| formula | functional | remark | log₁₀ of the forward rate constant k_f (s⁻¹) at 200 °C | log₁₀ of the forward rate constant k_f (s⁻¹) at 300 °C | log₁₀ of the forward rate constant k_f (s⁻¹) at 400 °C |
|---|---|---|---|---|---|
| surface reaction SiI3N(C(CH3)(NCH3))(CH3)(ads) → SiI2N(C(CH3)(NCH3))(CH3)(ads) + I(ads) on CoSi2(110) (Co/Si termination) | harmonic transition-state theory on optB88-vdW//rev-vdW-DF2 | the same calculation in rev-vdW-DF2 missed its lab check on barriers; a lower, chelated state may have been missed; the saddle has no imaginary mode on a rigid slab; DFT didn't follow the whole path | 12.0 | 12.0 | 12.1 |